When TiMoSe4 (#35) (on the lattice of WMoSe4) is calculated with rev-vdW-DF2, the calculated band-gap energy is 0.00 eV.
When Sr3Ta2O8 (#166) (+2% uniaxial strain along [1-100], other dimensions held) is calculated with revTPSS, the calculated band-gap energy is 4.20 eV.